DFT results

crystal; symmetry; theory; remark; energy of formation [eV/atom]
Ag4Cu3; I4/mmm; r²SCAN; -; 0.05
Y4SnSbSeS; P2/m; PET-OMat-S (machine-learned potential); -; -1.41
Hf3Pd4Si4; Immm; vdW-DF-C09; -; -0.87
RbLiSnCl6; P312; r²SCAN; -; -1.64
AgRa2ReS2O4; I4/mmm; r²SCAN; -; -1.68
Cd2HgSSe2; P3m1; LDA; -; -0.45
TaW3Co6; P1; PET-OMat-S (machine-learned potential); -; 0.02
Pt3Cu2; R-3m; r²SCAN; -; -0.14
HfSn3S8; R-3m; GGA-PBEsol; -; -0.67
SnSi; P63/mmc; AM05; doubtful: it includes the strain energy of another functional's geometry; 0.11
CsTlTcFCl5; Imm2; PET-MAD-S 1.6 (machine-learned potential); -; -1.46
HfTaNb2C4; R3m; PET-MAD-S 1.6 (machine-learned potential); -; -0.83
Ca2Ag3Au5P4; Pm; HSE; doubtful: it includes the strain energy of another functional's geometry; -0.33
ZrTa4Nb3N8; P3m1; r²SCAN; -; -1.34
scandium orthoniobate; C2/m; MS-B86bl; doubtful: it includes the strain energy of another functional's geometry; -3.01
Cd2GeAs4; Pnma; AM05; doubtful: it includes the strain energy of another functional's geometry; -0.05
W7Ag; Cmmm; MACE-MPA-0 (machine-learned potential); -; 0.17
CsKSnF6; P3m1; LDA; -; -2.95
Li4Nb4S7O; Cm; MACE-MPA-0+D3(BJ) (machine-learned potential); -; -1.49
LaPtGa3; I4mm; MACE-MPA-0 (machine-learned potential); -; -0.86
Ta4Nb; I4/m; HSE; doubtful: it includes the strain energy of another functional's geometry; -0.01
TaAlSi; P3212; GGA-PBEsol; -; -0.39
Hf4Ta3MoGe4; Pm; GGA-PBEsol; -; -0.65
Ca4Co4BC3; I4mm; LDA; doubtful: it includes the strain energy of another functional's geometry; -0.28